Calculated properties

When Co replacing Y (CoY) in cubic yttrium(III) oxide (charge -2, spin 1, on the Y site with 6 O at a mean 2.28 Å, about C1 symmetry, nucleus: Y with 6 O at 2.23 to 2.34 Å, 3.28 Å from the atom with the most spin) is calculated with DFT-HSE06 (remark: hardly checked against measurements for such a metal; the isotropic part lacks core polarization), the A$_{iso}$(⁸⁹Y) is 4.92 MHz and the anisotropic ⁸⁹Y hyperfine parameter b (A∥ = a + 2b) is 0.26 MHz.